{"formula": "germanium", "case": "(Oᵢ–N_{Ge}) defect complex, at the measured lattice, charge 0, spin 1/2, about C1 symmetry, nucleus: Ge with 4 Ge at 2.44 to 2.45 Å, 2.45 Å from the atom with the most spin", "xc": "PBEsol on HSE06 geometries", "net spin on the atom (in its Voronoi cell) [electrons]": 0.040}